compound  symmetry  functional  calculated electronic band gap [eV]
triclinic LaIr4Sn2GeSb9  #1  HSE06  0.48